First-principles data

When a Zn atom (neighbours O at 1.94, 2.00, 2.04 and 2.44 Å; nearest metal Ga at 2.65 Å; 2.19 Å from the defect) at an O vacancy (charge +1; the missing O was bonded to 1 Ga and 2 Zn; nearest metals Ga at 1.5 Å, Zn at 2.1 Å, Zn at 2.2 Å, Ga at 2.9 Å and Ga at 3.2 Å) in amorphous gallium zinc oxide with an atomic Ga:Zn ratio of 1:1 is calculated with HSE06 on r2SCAN geometries (remark: not checked against measurements; a learned potential made the glass; the isotropic part lacks core polarization; this form is never the stable one in HSE06), the isotropic ⁶⁷Zn hyperfine coupling constant is 232 MHz, the ⁶⁷Zn HFC tensor principal value of least magnitude is 222 MHz, the intermediate-magnitude principal value of the ⁶⁷Zn hyperfine tensor is 226 MHz and the ⁶⁷Zn hyperfine principal value (largest in magnitude) is 249 MHz. We ran LAK on r2SCAN geometries on a Zn atom (neighbours O at 1.95, 2.00, 2.05 and 2.07 Å; nearest metal Zn at 2.74 Å; 3.98 Å from the defect) at an O vacancy (charge +1; the missing O was bonded to 4 Zn; nearest metals Zn at 1.8 Å, Zn at 2.1 Å, Zn at 2.3 Å, Zn at 2.5 Å and Zn at 3.4 Å) in amorphous Ga-Zn oxide (Ga:Zn = 1:5) (remark: not checked against measurements; a learned potential made the glass; the isotropic part lacks core polarization; this form is never the stable one in HSE06) and found that its isotropic ⁶⁷Zn hyperfine coupling constant is 11.2 MHz, its ⁶⁷Zn HFC tensor principal value of least magnitude is 10.6 MHz, its intermediate-magnitude principal value of the ⁶⁷Zn hyperfine tensor is 10.9 MHz and its ⁶⁷Zn hyperfine principal value (largest in magnitude) is 12.2 MHz.